## LiTa3O8 (C2/c)
DFT (r2SCAN) results
one-dimensional rms displacement of Li atoms at 0 K: 0.099 Å

## MnNi4Zn (C2/m)
r²SCAN+SOC results
orbital moment per Mn atom for M ∥ [1 0 0.81]: 0.014 μ_B
orbital moment per Mn atom for M ∥ [−0.14 0 1]: 0.021 μ_B

## In3GaO6 (Ia-3), interstitial Ga, in the growth that favours it most
r²SCAN with HSE06 band edges results
remark: further charges may be stable
E_form at the VBM (q = +2): -2.08 eV
E_form at the VBM (q = +1): 0.57 eV

## cubic PbSe(110) with a tetragonal Si3Ge(112) [diamond structure (110)] overlayer
r²SCAN+rVV10 results
interface dipole Δ: 0.74 eV

## K2Mg(CO3)2 (R-3m), at 300 K
DFT (r2SCAN) results
a-axis lattice thermal conductivity of a single 100 nm grain: 3.5 W/(m K)
κL along b in a single 100 nm grain: 3.5 W/(m K)
lattice thermal conductivity along the c axis within a single 100 nm grain: 2.0 W/(m K)

## Ba2AlNbO6 (Fm-3m), Mn on Nb's site
r²SCAN with HSE06 band edges results
ε(-2/-1) − Ev: 3.00 eV
Ec − ε(-2/-1): 1.49 eV

## Sn3AgCe5 (P63/mcm)
DFT (r2SCAN) results
electric field gradient Vzz at Sn: -3.47 ×10²¹ V/m²
electric field gradient asymmetry η at the tin nucleus: 0.19

## tulameenite (CuPt2Fe)
r²SCAN+SOC results
Fe orbital moment for magnetization along the c axis: 0.050 μ_B
μ_orb of Fe (spins ∥ a): 0.064 μ_B

## Bi2GeSe4 (R-3m), electron transport
r²SCAN+SOC results
remark: The undoped crystal's own electrons and holes change the coefficient by 10 μV/K or more up to 10¹⁹ per cm³ at 600 K and up to 10¹⁹ at 900 K, and the second set's often at heavier doping and lower temperature too. Those values, of which some even have their sign reversed, hang on the gap, and on giving electrons and holes the same relaxation time. r2SCAN usually makes a gap too narrow. HSE06 gives these bands a gap of 0.33 eV
highest power factor normalised by the relaxation time at 300 K with a Seebeck coefficient of magnitude no less than 100 microvolts per K: 1.9 ×10¹⁰ W/(m K² s)

## BiTeI/MoxW1−xS2 (x = 0.75) vdW heterojunction
r²SCAN+rVV10 with HSE06 band edges results
Ec(BiTeI) - Ec(Mo0.75W0.25S2): -1.242 eV

## C10H14AuF3N5O2P (P-1), Au-197 Moessbauer spectrometry
r²SCAN+rVV10 results
Au quadrupole splitting: -7.67 mm/s
electric field gradient Vzz at Au: -72.2 ×10²¹ V/m²
electric field gradient asymmetry η at the gold nucleus: 0.09

## CuCdCl4·4H2O (P-1)
r²SCAN+rVV10 results
root-mean-square displacement of chlorine atoms along a at 298 K: 0.137 Å
root-mean-square displacement of chlorine atoms along b at 298 K: 0.158 Å
r.m.s. amplitude of thermal vibration of Cl along the c-axis at T = 298 K: 0.135 Å

## Cs2LiAl3F12 (R-3m), Si on Al's site, in the growth that favours it most
r²SCAN with HSE06 band edges results
E_form (EF at midgap): -0.35 eV

## B1 lead telluride, Co-on-Pb substitution
hybrid DFT (HSE06) results
ε(-1/0) − Ev: 1.01 eV
Ec − ε(-1/0): 0.14 eV

## HgKICl2 (P21/m)
r²SCAN+rVV10 results
Hg NQCC (absolute value): 291 MHz
highest pure quadrupole resonance frequency of mercury: 158 MHz

## VCuO4 (Imma), for T = 600 K
r²SCAN+rVV10 results
a-axis lattice thermal conductivity of a single 100 nm grain: 7.4 W/(m K)
κL along b in a single 100 nm grain: 3.4 W/(m K)
lattice thermal conductivity along the c axis within a single 100 nm grain: 0.68 W/(m K)